{"compound": "gas-phase dissociation Nb(O)H(OiPr)2⁻ → Nb(O)H(OiPr) + OiPr⁻", "method": "ωB97M-V//ωB97X-D3(BJ)", "remark": "not checked against measurements", "D(0 K) [eV]": 3.77}